Calculated properties

Compound & Case & Method & Remark & Initial-state O 1s binding-energy shift (relative to its element's mean in the defect-free film) [eV] & Initial-state O 1s binding-energy shift (relative to the same atom without the defect) [eV] \\
\hline
amorphous InGaZnO_x (In/Ga/Zn molar ratio 3/2/1) & O atom (bonded to 2 In and 2 Ga; 3.07 Å from the defect) at an O vacancy (charge 0; the missing O was bonded to 1 In, 1 Ga and 1 Zn; nearest metals Zn at 1.6 Å, Ga at 1.6 Å, In at 2.2 Å, Ga at 3.2 Å and Ga at 3.7 Å) & r2SCAN meta-GGA & not checked against measurements; a learned potential made the glass; with the core hole its sign may differ & 0.48 & 0.10 \\
a-In-Ga-O (cation ratio In:Ga = 1:5) & O atom (bonded to 1 In and 2 Ga; 2.26 Å from the defect) at an O vacancy (charge 0; the missing O was bonded to 3 Ga; nearest metals Ga at 1.4 Å, Ga at 1.8 Å, Ga at 2.2 Å, Ga at 3.4 Å and Ga at 3.4 Å) & r2SCAN meta-GGA & not checked against measurements; a learned potential made the glass; with the core hole its sign may differ & 0.21 & 0.48 \\
a-Ga-Zn-O (cation ratio Ga:Zn = 2:1) & O atom (bonded to 3 Ga and 1 Zn; 2.96 Å from the defect) at an O vacancy with one H 2.0 Å away (charge -1; as H on metal; the missing O was bonded to 2 Ga and 2 Zn; the metals nearest to the vacant site are Ga at 1.5 Å, Zn at 1.6 Å, Ga at 2.0 Å, Zn at 2.7 Å and Zn at 2.8 Å) & r2SCAN meta-GGA & not checked against measurements; a learned potential made the glass; metals trap two of the electrons; without the cell's charged background, about 0.2 eV higher per unit of positive charge; with the core hole its sign may differ & 0.01 & -0.21 \\
a-In-Zn-O (cation ratio In:Zn = 5:1) & O atom (bonded to 3 In; 3.91 Å from the defect) at an O vacancy holding one H (charge +1; as H on metal; the missing O was bonded to 3 In; nearest metals In at 2.1 Å, In at 2.3 Å, In at 2.4 Å, Zn at 3.1 Å and In at 3.8 Å) & r2SCAN meta-GGA & not checked against measurements; a learned potential made the glass; without the cell's charged background, about 0.2 eV higher per unit of positive charge; with the core hole its sign may differ & 0.28 & 0.11 \\
amorphous In-Zn oxide (In:Zn = 1:2) & O atom (bonded to 4 Zn; 3.91 Å from the defect) at interstitial H (charge -1; as a hydroxyl; nearest metals Zn at 2.2 Å, Zn at 2.2 Å, Zn at 2.6 Å, In at 2.7 Å and In at 2.9 Å) & r2SCAN meta-GGA & not checked against measurements; a learned potential made the glass; it may ionize in a larger cell; metals trap two of the electrons, and in HSE06 such forms are almost never as stable as charge +1; without the cell's charged background, about 0.2 eV higher per unit of positive charge; with the core hole its sign may differ & -0.08 & 0.12 \\
amorphous In-Ga oxide (In:Ga = 1:2) & O atom (bonded to 1 In and 2 Ga; 2.50 Å from the defect) at an O vacancy (charge +2; the missing O was bonded to 1 In and 3 Ga; nearest metals Ga at 1.8 Å, Ga at 2.3 Å, In at 2.8 Å, Ga at 3.2 Å and Ga at 3.5 Å) & r2SCAN meta-GGA & not checked against measurements; a learned potential made the glass; without the cell's charged background, about 0.2 eV higher per unit of positive charge; with the core hole its sign may differ & 0.36 & 0.02 \\
amorphous InGaZnO_x (In/Ga/Zn molar ratio 1/1/4) & O atom (bonded to 1 In and 3 Zn; 2.67 Å from the defect) (the higher in shift of 2 such) at an O vacancy with one H 4.2 Å away (charge -1; as H on metal; the missing O was bonded to 4 Zn; the metals nearest to the vacant site are Zn at 1.5 Å, Zn at 1.7 Å, In at 2.1 Å, Zn at 2.7 Å and Zn at 3.3 Å) & r2SCAN meta-GGA & not checked against measurements; a learned potential made the glass; it may ionize in a larger cell; metals trap two of the electrons, and in HSE06 such forms are almost never as stable as charge +1; without the cell's charged background, about 0.2 eV higher per unit of positive charge; with the core hole its sign may differ & -0.11 & -0.08 \\
amorphous InGaZnO_x (In/Ga/Zn molar ratio 2/3/1) & O atom (neighbours Ga at 1.86 Å (which has 4 O), In at 2.13 Å (5 O), In at 2.14 Å (6 O); 3.25 Å from the defect) at an O vacancy (charge +2; the missing O was bonded to 2 In and 1 Ga; nearest metals In at 2.1 Å, In at 2.4 Å, Ga at 2.8 Å, Ga at 3.1 Å and Zn at 3.3 Å) & r2SCAN meta-GGA & not checked against measurements; a learned potential made the glass; includes a lasting rearrangement of the glass; without the cell's charged background, about 0.2 eV higher per unit of positive charge; with the core hole its sign may differ & -0.34 & -0.64 \\
amorphous In-Ga-Zn oxide (In:Ga:Zn = 1:4:1) & O atom (bonded to 3 Ga; 2.63 Å from the defect) at an O vacancy holding one H (charge -1; as H on metal; the missing O was bonded to 2 Ga and 1 Zn; nearest metals Zn at 1.6 Å, Ga at 1.7 Å, Ga at 1.9 Å, Ga at 3.2 Å and Ga at 3.2 Å) & r2SCAN meta-GGA & not checked against measurements; a learned potential made the glass; metals trap two of the electrons, and in HSE06 such forms are almost never as stable as charge +1; without the cell's charged background, about 0.2 eV higher per unit of positive charge; with the core hole its sign may differ & -0.06 & -0.18 \\
amorphous InGaZnO_x (In/Ga/Zn molar ratio 4/1/1) & O atom (bonded to 4 In; 3.27 Å from the defect) at interstitial H (charge -1; as H on metal; nearest metals In at 1.8 Å, In at 2.1 Å, Zn at 3.0 Å, In at 3.1 Å and In at 3.4 Å) & r2SCAN meta-GGA & not checked against measurements; a learned potential made the glass; usually not the lowest form at this charge; without the cell's charged background, about 0.2 eV higher per unit of positive charge; with the core hole its sign may differ & -0.26 & 0.00 \\
amorphous InGaZnO_x (In/Ga/Zn molar ratio 1/2/1) & O atom (bonded to 2 In and 2 Zn; 3.04 Å from the defect) at an O vacancy with one H 3.5 Å away (charge -1; as H on metal; the missing O was bonded to 1 In and 2 Ga; the metals nearest to the vacant site are In at 1.5 Å, Ga at 1.7 Å, In at 2.6 Å, Ga at 2.9 Å and Ga at 3.2 Å) & r2SCAN meta-GGA & not checked against measurements; a learned potential made the glass; metals trap two of the electrons, and in HSE06 such forms are almost never as stable as charge +1; without the cell's charged background, about 0.2 eV higher per unit of positive charge; with the core hole its sign may differ & -0.46 & -0.02 \\
a-Ga-Zn-O (cation ratio Ga:Zn = 1:5) & O atom (bonded to 4 Zn; 2.83 Å from the defect) at an O vacancy (charge +2; the missing O was bonded to 4 Zn; nearest metals Zn at 2.1 Å, Zn at 2.4 Å, Zn at 2.5 Å, Zn at 2.5 Å and Zn at 3.0 Å) & r2SCAN meta-GGA & not checked against measurements; a learned potential made the glass; without the cell's charged background, about 0.2 eV higher per unit of positive charge; with the core hole its sign may differ & 0.51 & 0.15 \\
amorphous In-Ga-Zn oxide (In:Ga:Zn = 2:1:3) & O atom (neighbours Ga at 1.87 Å (which has 4 O), Zn at 1.96 Å (4 O), In at 2.12 Å (5 O), Zn at 2.20 Å (5 O); 2.83 Å from the defect) at an O vacancy holding one H (charge +1; as H on metal; the missing O was bonded to 2 In and 1 Ga; nearest metals In at 2.1 Å, In at 2.3 Å, Ga at 2.7 Å, Zn at 3.0 Å and Ga at 3.2 Å) & r2SCAN meta-GGA & not checked against measurements; a learned potential made the glass; includes a lasting rearrangement of the glass; without the cell's charged background, about 0.2 eV higher per unit of positive charge; with the core hole its sign may differ & 0.04 & 0.39 \\
a-Ga-Zn-O (cation ratio Ga:Zn = 5:1) & O atom (bonded to 2 Ga and 1 Zn; 3.88 Å from the defect) at interstitial H (charge +1; as a hydroxyl; nearest metals Ga at 2.4 Å, Ga at 2.5 Å, Ga at 2.7 Å, Ga at 3.1 Å and Ga at 3.4 Å) & r2SCAN meta-GGA & not checked against measurements; a learned potential made the glass; includes a lasting rearrangement of the glass; without the cell's charged background, about 0.2 eV higher per unit of positive charge; with the core hole its sign may differ & 0.13 & 0.09 \\
a-In-Ga-O (cation ratio In:Ga = 3:1) & O atom (of a hydroxyl; neighbours In at 2.14 Å (which has 6 O), In at 2.16 Å (5 O); H at 0.991 Å; 0.99 Å from the defect) at interstitial H (charge -1; as a hydroxyl; nearest metals Ga at 2.4 Å, In at 2.4 Å, In at 2.5 Å, In at 2.7 Å and In at 3.5 Å) & r2SCAN meta-GGA & not checked against measurements; a learned potential made the glass; metals trap two of the electrons, and in HSE06 such forms are almost never as stable as charge +1; includes a lasting rearrangement of the glass; without the cell's charged background, about 0.2 eV higher per unit of positive charge; with the core hole its sign may differ & 0.59 & 0.86 \\
a-InGaZnO4 (cooling rate 3 K/ps) & O atom (bonded to 1 In, 1 Ga and 1 Zn; 3.64 Å from the defect) at an O vacancy (charge +2; the missing O was bonded to 2 In and 2 Zn; nearest metals Zn at 2.1 Å, In at 2.2 Å, In at 2.3 Å, Zn at 2.5 Å and Ga at 2.7 Å) & r2SCAN meta-GGA & not checked against measurements; a learned potential made the glass; includes a lasting rearrangement of the glass; without the cell's charged background, about 0.2 eV higher per unit of positive charge; with the core hole its sign may differ & -0.22 & 0.39 \\
a-In-Zn-O (cation ratio In:Zn = 2:1) & O atom (bonded to 2 In and 1 Zn; 3.24 Å from the defect) at an O vacancy holding two H (charge 0; as two H on metals; the missing O was bonded to 2 In and 2 Zn; nearest metals Zn at 2.1 Å, In at 2.3 Å, In at 2.5 Å, In at 3.0 Å and Zn at 3.3 Å) & r2SCAN meta-GGA & not checked against measurements; a learned potential made the glass; includes a lasting rearrangement of the glass; with the core hole its sign may differ & -0.17 & 0.08 \\
a-In-Zn-O (cation ratio In:Zn = 1:3) & O atom (bonded to 1 In and 3 Zn; 3.49 Å from the defect) at an O vacancy (charge +2; the missing O was bonded to 1 In and 3 Zn; nearest metals Zn at 2.4 Å, In at 2.4 Å, Zn at 2.5 Å, Zn at 2.7 Å and Zn at 2.9 Å) & r2SCAN meta-GGA & not checked against measurements; a learned potential made the glass; without the cell's charged background, about 0.2 eV higher per unit of positive charge; with the core hole its sign may differ & 0.41 & 0.11 \\
amorphous InGaZnO_x (In/Ga/Zn molar ratio 2/1/1) & O atom (bonded to 3 In and 1 Ga; 3.69 Å from the defect) at interstitial H (charge +1; as a hydroxyl; nearest metals Zn at 2.5 Å, In at 2.5 Å, Ga at 2.7 Å, In at 2.7 Å and In at 2.9 Å) & r2SCAN meta-GGA & not checked against measurements; a learned potential made the glass; includes a lasting rearrangement of the glass; without the cell's charged background, about 0.2 eV higher per unit of positive charge; with the core hole its sign may differ & 0.28 & 0.08 \\
a-In-Ga-O (cation ratio In:Ga = 2:1) & O atom (bonded to 2 In and 2 Ga; 3.44 Å from the defect) at an O vacancy (charge 0; the missing O was bonded to 2 In and 2 Ga; nearest metals In at 1.7 Å, Ga at 1.7 Å, In at 2.1 Å, Ga at 2.9 Å and Ga at 3.6 Å) & r2SCAN meta-GGA & not checked against measurements; a learned potential made the glass; includes a lasting rearrangement of the glass; with the core hole its sign may differ & 0.27 & 0.05 \\
a-Ga-Zn-O (cation ratio Ga:Zn = 1:2) & O atom (bonded to 1 Ga and 3 Zn; 3.38 Å from the defect) at an O vacancy (charge +2; the missing O was bonded to 4 Zn; nearest metals Zn at 1.9 Å, Zn at 2.1 Å, Zn at 2.4 Å, Zn at 3.0 Å and Zn at 3.3 Å) & r2SCAN meta-GGA & not checked against measurements; a learned potential made the glass; without the cell's charged background, about 0.2 eV higher per unit of positive charge; with the core hole its sign may differ & 0.38 & -0.04 \\
amorphous InGaZnO_x (In/Ga/Zn molar ratio 3/1/1) & O atom (bonded to 2 In and 1 Ga; to 3 In and 1 Ga without the defect; 2.59 Å from the defect) at an O vacancy with one H 3.6 Å away (charge -1; as H on metal; the missing O was bonded to 3 In; the metals nearest to the vacant site are Ga at 1.7 Å, In at 1.7 Å, In at 2.3 Å, In at 3.1 Å and In at 3.1 Å) & r2SCAN meta-GGA & not checked against measurements; a learned potential made the glass; it may ionize in a larger cell; metals trap two of the electrons, and in HSE06 such forms are almost never as stable as charge +1; without the cell's charged background, about 0.2 eV higher per unit of positive charge; with the core hole its sign may differ & 0.13 & -0.23 \\
a-Ga-Zn-O (cation ratio Ga:Zn = 1:1) & O atom (bonded to 1 Ga and 2 Zn; 3.07 Å from the defect) at an O vacancy holding one H (charge -1; as H on metal; the missing O was bonded to 1 Ga and 2 Zn; nearest metals Ga at 1.7 Å, Zn at 2.0 Å, Zn at 2.3 Å, Zn at 2.8 Å and Ga at 3.6 Å) & r2SCAN meta-GGA & not checked against measurements; a learned potential made the glass; it may ionize in a larger cell; metals trap two of the electrons; without the cell's charged background, about 0.2 eV higher per unit of positive charge; with the core hole its sign may differ & -0.63 & 0.12 \\
a-In-Ga-O (cation ratio In:Ga = 1:1) & O atom (bonded to 3 In; 2.20 Å from the defect) at interstitial H (charge +1; as a hydroxyl; nearest metals In at 2.6 Å, In at 2.6 Å, In at 3.0 Å, In at 3.4 Å and In at 3.4 Å) & r2SCAN meta-GGA & not checked against measurements; a learned potential made the glass; without the cell's charged background, about 0.2 eV higher per unit of positive charge; with the core hole its sign may differ & -0.38 & 0.11 \\
amorphous InGaZnO_x (In/Ga/Zn molar ratio 3/1/2) & O atom (bonded to 3 In and 1 Ga; 3.22 Å from the defect) at an O vacancy holding two H (charge +2; as one H on metal and a hydroxyl; the missing O was bonded to 1 In and 2 Zn; nearest metals Zn at 1.9 Å, Zn at 2.0 Å, In at 2.1 Å, In at 3.3 Å and Ga at 3.4 Å) & r2SCAN meta-GGA & not checked against measurements; a learned potential made the glass; without the cell's charged background, about 0.2 eV higher per unit of positive charge; with the core hole its sign may differ & 0.99 & 0.18 \\
amorphous InGaZnO_x (In/Ga/Zn molar ratio 2/1/2) & O atom (bonded to 3 In and 1 Zn; 3.78 Å from the defect) at an O vacancy holding one H (charge -1; as H on metal; the missing O was bonded to 3 In and 1 Zn; nearest metals In at 1.8 Å, In at 2.2 Å, Zn at 2.2 Å, In at 2.3 Å and Zn at 3.7 Å) & r2SCAN meta-GGA & not checked against measurements; a learned potential made the glass; it may ionize in a larger cell; metals trap two of the electrons, and in HSE06 such forms are almost never as stable as charge +1; without the cell's charged background, about 0.2 eV higher per unit of positive charge; with the core hole its sign may differ & 0.28 & -0.15 \\
amorphous InGaZnO_x (In/Ga/Zn molar ratio 1/3/2) & O atom (bonded to 1 In, 1 Ga and 2 Zn; 3.05 Å from the defect) at an O vacancy (charge +2; the missing O was bonded to 1 In, 1 Ga and 2 Zn; nearest metals Ga at 2.0 Å, Zn at 2.1 Å, Zn at 2.5 Å, In at 2.7 Å and Ga at 3.5 Å) & r2SCAN meta-GGA & not checked against measurements; a learned potential made the glass; includes a lasting rearrangement of the glass; without the cell's charged background, about 0.2 eV higher per unit of positive charge; with the core hole its sign may differ & 0.77 & 0.07 \\
amorphous InGaZnO_x (In/Ga/Zn molar ratio 1/3/6) & O atom (bonded to 1 Ga and 2 Zn; 3.38 Å from the defect) at interstitial H (charge -1; as H on metal; nearest metals Zn at 1.7 Å, Zn at 1.7 Å, Ga at 2.9 Å, Zn at 3.1 Å and Ga at 3.4 Å) & r2SCAN meta-GGA & not checked against measurements; a learned potential made the glass; usually not the lowest form at this charge; without the cell's charged background, about 0.2 eV higher per unit of positive charge; with the core hole its sign may differ & -0.60 & 0.22 \\
amorphous InGaZnO_x (In/Ga/Zn molar ratio 1/1/2) & O atom (bonded to 1 In, 1 Ga and 2 Zn; 3.51 Å from the defect) at interstitial H (charge +1; as a hydroxyl; nearest metals Zn at 2.3 Å, Zn at 2.4 Å, Ga at 2.8 Å, Zn at 3.1 Å and Ga at 3.2 Å) & r2SCAN meta-GGA & not checked against measurements; a learned potential made the glass; without the cell's charged background, about 0.2 eV higher per unit of positive charge; with the core hole its sign may differ & 0.64 & 1.12 \\
amorphous In-Ga-Zn oxide (In:Ga:Zn = 4:2:3) & O atom (bonded to 2 In and 2 Zn; 3.66 Å from the defect) at an O vacancy (charge 0; the missing O was bonded to 2 In and 2 Zn; nearest metals Zn at 1.8 Å, In at 1.9 Å, Zn at 2.1 Å, In at 2.4 Å and Ga at 3.4 Å) & r2SCAN meta-GGA & not checked against measurements; a learned potential made the glass; with the core hole its sign may differ & -0.19 & -0.03 \\
amorphous-phase In2O3 & O atom (bonded to 3 In; 3.68 Å from the defect) at interstitial H (charge -1; as a hydroxyl; nearest metals In at 2.6 Å, In at 2.7 Å, In at 2.7 Å, In at 2.9 Å and In at 3.5 Å) & r2SCAN meta-GGA & not checked against measurements; a learned potential made the glass; it may ionize in a larger cell; metals trap two of the electrons, and in HSE06 such forms are almost never as stable as charge +1; includes a lasting rearrangement of the glass; without the cell's charged background, about 0.2 eV higher per unit of positive charge; with the core hole its sign may differ & -0.35 & -0.10 \\